Crystal	Space group	System	Theory	Remark	Result
hydroxylated α-Al2O3(0001), with 15.3 bridging OH per nm²	-	band of the umbrella of CH3 bonded to Si (2 modes per cell) at the reacting site after the step O-H* + O-SiMe2(NMe2)* → (O)2SiMe2* + HNMe2 (earlier: SiMe2(NMe2)2 binds at O-H and loses NMe2 as HNMe2), 1.4 nm² cell	rev-vdW-DF2	not checked against measurements; the product may have lower forms	infrared intensity (per cell, field normal to the surface) 30 km/mol
a shorted capacitor of tetragonal (P4mm) KNbO3 (001) between Rh(001) electrodes	-	16 cation planes thick, ending in NbO2 below and KO above, fcc Rh strained to fit the film, abrupt single-domain model, polarized toward the top interface	r2SCAN+rVV10	not checked against measurements	out-of-plane strain in the film's middle (relative to the bulk at the same in-plane lattice) -0.1 %; mean out-of-plane polar cation-anion offset in the bulk 0.14 Å
a-InGaO (In:Ga = 1:2)	-	O atom (of those within 4 Å) whose 1s level changes most at interstitial H (charge -1)	LAK ΔSCF on r2SCAN geometries	not checked against measurements; a learned potential made the glass; without the cell's charged background, about 0.2 eV higher per unit of positive charge; some sites include a lasting rearrangement of the glass; most sites probably have a lower form	core-level O 1s binding-energy shift (relative to its element's mean in the defect-free film, mean over the 13 sites where it's bonded to 1 In and 2 Ga) -0.30 eV
Ga2O3 in the amorphous phase	-	Ga atom (bonded to 4 O; 2.53 Å from the defect) at interstitial H (charge -1; as a hydroxyl; nearest metals Ga at 2.5 Å, Ga at 2.5 Å, Ga at 2.7 Å, Ga at 3.2 Å and Ga at 3.2 Å)	r2SCAN meta-GGA	such values missed their lab check; a learned potential made the glass; metals trap two of the electrons; the sign means little, as η is near 1	quadrupole coupling C_Q of ⁷¹Ga 18.2 MHz; field-gradient asymmetry η 0.98
O vacancy with added F near the interface of SiO2 on the polar faces of 4H-SiC (model 3)	-	depth 0.8 Å in a-SiO2 from interface 1, on Si-face 4H-SiC (0001)	HISS	one site in one model; the passivant doesn't stay bonded at the defect; not checked against measurements	passivation reaction energy (negative if exothermic) exchanging atoms with F2 molecules (Fermi level at mid-gap of 4H-SiC) -3.93 eV; passivation reaction energy (negative if exothermic) from HF, releasing 1/2 H2 (Fermi level at mid-gap of 4H-SiC) -0.89 eV
amorphous SiO2 with a surface OH concentration of 4.1 per nm²	-	reaction O-H* + O-Ni(iPr-amd)* → (O)2Ni* + HiPr-amd (later ligand exchange; following O-H* + Ni(iPr-amd)2 → O-Ni(iPr-amd)* + HiPr-amd; the grafted Ni is bonded to one O of the surface; iPr-amd = N,N'-diisopropylacetamidinato), lateral cell area of 1.45 nm²	transition-state theory on r2SCAN+rVV10	this method missed its lab check on barriers; may be largely strain; one patch of a glass that a learned potential made; the products lie above the transition state	log10 of the rate constant of crossing the barrier in s⁻¹ (100 °C) 11.1; log10 of the rate constant of crossing the barrier in s⁻¹ (200 °C) 11.4; log10 of the rate constant of crossing the barrier in s⁻¹ (300 °C) 11.6; log10 of the rate constant of crossing the barrier in s⁻¹ (400 °C) 11.8
gaseous AlFCl	-	name: chlorofluoroaluminium	G0W0@ωB97X-D3(BJ)//ωB97X-D3(BJ)	not checked against measurements	binding energy of occupied level 1 (counted from the highest, with levels of like energy grouped) 9.4 eV; binding energy of occupied level 2 (counted from the highest, with levels of like energy grouped) 12.5 eV; binding energy of occupied level 3 (counted from the highest, with levels of like energy grouped) 14.0 eV; binding energy of occupied level 4 (counted from the highest, with levels of like energy grouped) 14.5 eV; binding energy of occupied level 5 (counted from the highest, with levels of like energy grouped) 15.3 eV; binding energy of occupied level 6 (counted from the highest, with levels of like energy grouped) 16.9 eV
bare Pt(111) slab	-	surface Pt atom (bonded to 9 Pt, and to Si of the adsorbate; 0.2 Å above the adsorbate-free surface's top heavy atom) beside reacted SiMe3(NHSiMe3) (split into C5H16NSi2 (on Pt) and CH3 (on Pt)), adsorbate coverage of 0.94 per nm²	r2SCAN ΔSCF on r2SCAN+rVV10 geometries	its lab check passed, but had no case like this; other products may be lower	core-level Pt 4f7/2 binding energy (from the Fermi level, calibrated to one measured line) 71.49 eV; core-level Pt 4f7/2 binding-energy shift (relative to the substrate's own line) 0.42 eV; initial-state part of the Pt 4f7/2 shift (relative to the substrate's own line) -0.07 eV; final-state (screening) part of the Pt 4f7/2 shift (relative to the substrate's own line) 0.49 eV
Nb4N3	I4/mmm	Si on the N site (Si(N)), most favorable crystallographically distinct site, rich conditions limited only by the pure elements or spontaneous vacancies, no other intermetallics or compounds included	PBEsol on r2SCAN geometries	not checked against measurements	solution energy (Nb-rich, Si from bulk Si) 2.73 eV; solution energy (N-rich, Si from bulk Si) 5.44 eV
In2SSe2 quintuple layer of α-In2Se3 type (Se-In-S-In-Se from the top)	-	in a form that is polar, but stacked as AbBaC, on its own relaxed lattice	DFT-LDA	not checked against measurements	energy relative to the polar form 11.56 meV per 5-atom cell
α-GaN	-	Rh on the Ga site (Rh(Ga)), defect charge 0, total spin 1, approximate point group C3v	r2SCAN on HSE06 geometries	-	net spin on all the Ga atoms 0.09 electrons; net spin on all the N atoms 0.67 electrons; net spin on all the Rh atoms 1.24 electrons
reaction Al(C2H5)(EtCp)* → Al(C2H5)* + (EtCp)* on Al-terminated Ni2Al3(10-11)	-	-	r2SCAN+rVV10//rev-vdW-DF2	this method puts whole depositions too far uphill; an adsorbate's ring lies on the surface, and has nearly left its metal	reaction energy (each species adsorbed separately) -0.65 eV
a-Al2O3/bixbyite In2O3(001)	-	In atom (bonded to 5 O at 2.08 to 2.26 Å; 2.7 Å from the defect's centre; 0.8 Å into the bixbyite In2O3 from the interface) at an O vacancy with added F (charge +1; 1.4 Å into the amorphous Al2O3 from the interface) in a stack	HSE06 ΔSCF	atoms' shifts narrowly missed their lab check; one small model of the interface	core-level In 3d binding-energy shift (relative to the same atom without the defect) 0.68 eV
NiAl	Pm-3m	randomly distributed substitutional Ga on Al sites, mean over directions with stationary atoms, defect-to-lattice-site ratio 6.1:100, or 12% of the aluminum positions	r2SCAN + Kubo-Greenwood on PBEsol geometries	the extrapolation to zero broadening is over 20% unsure; unreliable and perhaps mostly an artifact, as the method gives even the perfect crystal a sizable resistivity	residual resistivity 0.82 μΩ cm; residual resistivity per defect concentration 0.13 μΩ cm per % of sites
the third transition state in the aqueous cleavage of the Si-N bond of Si(NHSiH3)2(NH2)-NH2 (a cluster model of silicon nitride) by H2PO4⁻	-	3 further explicit waters, etchant at 1 mol/L, associative path; at this point: Si-N breaks	ωB97M-V/SMD//B3LYP-D4	-	Si-N Wiberg bond order (bond to the leaving group) 0.14; intrinsic atomic orbital charge on the central Si 1.79 e; intrinsic atomic orbital charge on the leaving N -0.82 e
interstitially incorporated Ir in amorphous In2O3	-	defect charge -1, energetically preferred site of each cell, arithmetic mean over cells	r2SCAN meta-GGA	this method missed its lab check; a learned potential made the glass	distance from Ir to its nearest atom 2.00 Å
Ru	P63/mmc	Cu-O pair (Cu on Ru's site and interstitial O), 96-site supercell, 1.86 Å apart, sharing no host neighbours, O beside 3 Ru	r2SCAN meta-GGA	-	shortest O-Ru distance 1.90 Å
hydroxylated MgO(111), with 13.1 bridging OH per nm²	-	reaction O-H* + Ti(NMe2)4 → O-Ti(NMe2)3* + HNMe2 (first ligand exchange), lateral cell size 0.91 nm²	HSE06-D3(BJ)//r2SCAN+rVV10	-	theoretical gap of the thin slab with its surface states (before the step) 3.84 eV; highest occupied level of the slab (before the step, relative to vacuum) -4.51 eV; lowest unoccupied level of the slab (before the step, relative to vacuum) -0.67 eV; theoretical gap of the thin slab with its surface states (after the step, with any gaseous product gone) 3.87 eV; highest occupied level of the slab (after the step, with any gaseous product gone, relative to vacuum) -5.07 eV; lowest unoccupied level of the slab (after the step, with any gaseous product gone, relative to vacuum) -1.19 eV
diamond cubic Si	-	defect pair of a substitutional Bi atom and C at an interstitial site (Bi(Si)–C(i)), spin state with total moment 1 μB for defect charge 0 and 0 μB for defect charge -1	DD-r2SCAN + one-dimensional multiphonon theory with HSE06 coupling	other routes probably dominate; such values missed their lab check badly, and real capture can be far faster	direct multiphonon capture cross-section at 300 K (electron capture at charge 0) 6.7e-17 cm²
wurtzite ZnO	P63mc	Pt on Zn's site, charge -1, spin 1/2, about Cs symmetry, nucleus: Zn with 4 O at 1.96 to 1.97 Å, 5.02 Å from the atom with the most spin	HSE06 hybrid DFT	-	quadrupole coupling eQVzz/h of ⁶⁷Zn 0.76 MHz; field-gradient asymmetry η 0.81; net spin on the atom (in its Voronoi cell) 0.005 electrons; net s spin on the atom (in its PAW sphere) 0.002 electrons; net p spin on the atom (in its PAW sphere) 0.002 electrons; net d spin on the atom (in its PAW sphere) 0.001 electrons
a-InZnO (In:Zn = 2:1)	-	11 O atoms (those within 4 Å of the defect) at an O vacancy (charge 0; the missing O was bonded to 3 In; nearest metals In at 1.6 Å, In at 2.0 Å, In at 2.4 Å, Zn at 3.1 Å and In at 3.5 Å)	r2SCAN meta-GGA	not checked against measurements; a learned potential made the glass	mean initial-state O 1s binding-energy shift (relative to the same atoms without the defect) 0.23 eV
β-Si3N4(0001) slab capped with 6.0 OH/nm² and 6.0 NH/nm²	-	etch step (*N)2(*NH)SiF + HF(g) → (*N)(*NH)SiF2 + *NH (HF breaking the Si-N back bond (to *N), with a neighbouring group of the surface as the proton's relay), 1.50 nm² slab model	transition-state theory on HSE06-D3(BJ)//r2SCAN+rVV10	r2SCAN+rVV10 missed its lab check on barriers; a higher saddle may lie on the way; a lower path may exist; the surface is metastable, as it has a lower form	log10 of the rate of crossing the barrier in s⁻¹ (from the gas at 1 Torr, per free site, 25 °C) -27.8; log10 of the rate of crossing the barrier in s⁻¹ (from the gas at 1 Torr, per free site, 250 °C) -14.7; log10 of the rate of crossing the barrier in s⁻¹ (from the gas at 1 Torr, per free site, 600 °C) -7.7; log10 of the rate constant of crossing the barrier in s⁻¹ (from the adsorbed state, 25 °C) -26.6; log10 of the rate constant of crossing the barrier in s⁻¹ (from the adsorbed state, 250 °C) -9.7; log10 of the rate constant of crossing the barrier in s⁻¹ (from the adsorbed state, 600 °C) -0.8
N dangling bond (backed by three Ga) near the interface of SiO2 on the polar faces of Al0.25Ga0.75N	-	1.0 Å into the Al0.25Ga0.75N from interface 2, the N face, (000-1), of Al0.25Ga0.75N against SiO2, total charge 0, reaction: N-H + H′2 → N-H′ + HH′	r2SCAN meta-GGA	one path at one site in one model; only H's modes are counted; not checked against measurements	zero-point correction to the forward barrier (with hydrogen) 0.053 eV; zero-point correction to the forward barrier (with deuterium) 0.037 eV; zero-point correction to the reverse barrier (with hydrogen) 0.053 eV; zero-point correction to the reverse barrier (with deuterium) 0.037 eV; zero-point correction to the reaction energy (with hydrogen) 0.000 eV; zero-point correction to the reaction energy (with deuterium) 0.000 eV
glassy HfOF2	-	reaction Hf* + 4 F* + 4 HI(g) → Hf vacancy + HfI4(g) + 4 HF(g) at a top Hf atom (originally bonded to 6 F), A = 1.39 nm² per surface cell	rev-vdW-DF2//r2SCAN+rVV10	r2SCAN+rVV10 missed its lab check on which materials etch; one site of one small amorphous model	overall reaction energy per atom removed 3.68 eV
bare molybdenum (110) substrate	-	band of the symmetric Mo-C stretch of C bonded to three Mo and O (one mode per cell) at the reacting site after the step CoCp(CO)2 → Co(C5H5)(CO)* + CO*, A_cell = 1.1 nm²	rev-vdW-DF2	the product may have lower forms	mean length of the stretching bonds 2.092 Å
zinc blende ZnSe	F-43m	defect pair of Cl on the Se site and N on the Se site (Cl(Se)–N(Se)), lowest-energy configuration for each charge state	r2SCAN meta-GGA	not checked against measurements	relaxation volume (charge 0) -24.3 Å³; slope of the formation energy with tensile biaxial strain in the (001) plane (charge 0, minimum over orientations) 65 meV/%; slope of the formation energy with tensile biaxial strain in the (001) plane (charge 0, maximum over orientations) 91 meV/%; slope of the formation energy with tensile strain under uniaxial stress along [110] (charge 0, minimum over orientations) 16 meV/%; slope of the formation energy with tensile strain under uniaxial stress along [110] (charge 0, maximum over orientations) 52 meV/%
Zr	P63/mmc	Os migration by the vacancy mechanism, on Zr's site, paired with a vacancy of Zr	r2SCAN meta-GGA	this method missed its lab check on differences between solutes	activation energy of diffusion with equilibrium vacancies 3.12 eV; activation energy of diffusion at a fixed vacancy concentration 0.83 eV
WC	P-6m2	dissolved Pt, rich limits set by the pure elements or spontaneous vacancies, ignoring other compounds	r2SCAN meta-GGA	this method missed its lab check; this route is in doubt	equilibrium activation energy of diffusion by C vacancies, from its most stable site (W-rich) 9.65 eV; equilibrium activation energy of diffusion by C vacancies, from its most stable site (C-rich) 11.03 eV
clean AlSb(110) surface	-	reaction In(CH3)3(g) → In(CH3)2* + CH3* (dissociative adsorption; In(CH3)2 goes to the Sb atom and CH3 to the Al atom) at two bonded surface atoms (bare Al and bare Sb), lateral cell area of 1.61 nm²	r2SCAN+rVV10	-	zero-point correction to the reaction energy (from the separated reactants to the product) 0.05 eV
aqueous reaction H4F2N2Si2 (SMILES F[Si]1(F)N[SiH2]N1) + H3PO4 → SiF2(NHSiH2NH2)(OP(O)(OH)2)	-	1 M undissociated species in pure water, implicit solvent only	ωB97M-V/SMD//B3LYP-D4	checked against only a few measurements	Gibbs energy of reaction at 25 °C -112.6 kJ/mol; electronic energy of reaction -175.3 kJ/mol
the (0001) twin boundary in WC-type TaN	-	pulled along its normal at 0 K with the lateral lattice held, 16-site bicrystal 2.9 Å across at its narrowest with boundaries 11 Å apart, 520 eV cutoff	RPBE	not checked against measurements; usually a few % past an instability	ideal tensile strength (the highest normal stress) 74.3 GPa
2H-MoSe2	P63/mmc	interstitial Ti	r2SCAN+rVV10	-	Bader charge of the Ti atom (defect charge +2) 1.42 e; Bader charge of the Ti atom (defect charge +1) 1.29 e